Within DFT-r2SCAN, HfTiCAs (space group No. 186) is found to have a Hf 5d partial density of states at the Fermi level per eV per Hf atom of 0.76, a Ti 3d partial density of states at the Fermi level per eV per Ti atom of 1.18, a C 2p partial density of states at the Fermi level per eV per C atom of 0.12, an As 4s partial density of states at the Fermi level per eV per As atom of 0.012 and an As 4p partial density of states at the Fermi level per eV per As atom of 0.33.

Within r2SCAN+rVV10, PaHSeCl (space group No. 160) is found to have a Pa 6d partial density of states at the Fermi level per eV per Pa atom of 0.082, a Pa 5f partial density of states at the Fermi level per eV per Pa atom of 1.53, a H 1s partial density of states at the Fermi level per eV per H atom of 0.00, a Se 4p partial density of states at the Fermi level per eV per Se atom of 0.047 and a Cl 3p partial density of states at the Fermi level per eV per Cl atom of 0.027.

Within DFT-r2SCAN, Hf3Co6P5 (space group No. 59) is found to have a Hf 5d partial density of states at the Fermi level per eV per Hf atom of 0.44, a Co 3d partial density of states at the Fermi level per eV per Co atom of 0.65 and a P 3p partial density of states at the Fermi level per eV per P atom of 0.16.

Ti2Ta2Zn (space group No. 69) was studied in DFT-r2SCAN, where its Ti 3d partial density of states at the Fermi level per eV per Ti atom equals 0.98, its Ta 5d partial density of states at the Fermi level per eV per Ta atom equals 0.83 and its Zn 3d partial density of states at the Fermi level per eV per Zn atom equals 0.013.